Q: What does TPSS give for B₂La₄O₅ (#12)?
A: The electronic density of states near the Fermi level (within about 0.4 eV) is 0.366 states/eV per atom.

Task: estimate the HSE06 result for a neutral Sn-on-Co antisite (9-fold site) in CoHfSn (#190) (36-atom simulation cell).
Answer: electronic density of states near the Fermi level (within about 0.4 eV) 0.337 states/eV per atom